compound & space group & case & method & remark & result \\
\hline
calcium zinc aluminum selenide (CaZn2Al2Se6) & P1 & - & PBEsol & without LO-TO splitting & highest optical phonon frequency at Γ 374 cm-1 \\
Pb2GeSn & P3m1 & - & PET-OMat-S (machine-learned potential) & - & lowest zone-center optical phonon frequency (negative if imaginary) 15.00 cm-1 \\
Ba2PtZnSb2 & Amm2 & - & PBEsol & - & cell volume per atom 29.5 Å³ per atom \\
zirconium sulfide (Zr2S) & P-3m1 & - & HSE06 & - & electronic density of states near the Fermi level (within about 0.4 eV) 0.316 states/eV per atom \\
GeSi6C & R3m & at 5 GPa & SevenNet-0 (machine-learned potential) & without LO-TO splitting & highest optical phonon frequency at Γ 651 cm-1 \\
TaIr2Cu intermetallic & I4/mmm & +0.8% biaxial strain in the (001) plane & r2SCAN & - & lowest zone-center optical phonon frequency (negative if imaginary) 137.8 cm-1 \\
rosiaite-type CaSb2O6 & - & -4.5% biaxial strain in the (0001) plane & PET-OMat-S+D3(BJ) (machine-learned potential) & - & directionally averaged lattice thermal conductivity κ_L at 300 K 11.95 W/(m K); in-plane (⊥ c) lattice thermal conductivity at 300 K 14.01 W/(m K); κ_ph ∥ c at 300 K 7.825 W/(m K); average κ_L at 300 K (isotopically pure) 12.07 W/(m K) \\
TiCoSi & P-62m & - & HISS & - & electronic density of states near the Fermi level (within about 0.2 eV) 0.341 states/eV per atom \\